Computed values

the reaction Ru(Me-amd)2(CO)2* → Ru(Me-amd)2(CO)* + CO* on Ru(0001) precovered with 13.2 Al per nm², 1.59 nm² cell, Me-amd: N,N'-dimethylacetamidinate / r²SCAN+rVV10//rev-vdW-DF2 (remark: the same calculation in rev-vdW-DF2 missed its lab check on clean surfaces' barriers; the surface itself rearranges; the search may have missed a lower arrangement of the layer) / forward barrier Ea,fwd, referenced to the adsorbed reactant 1.21 eV / TS energy vs. gas-phase reactant -1.10 eV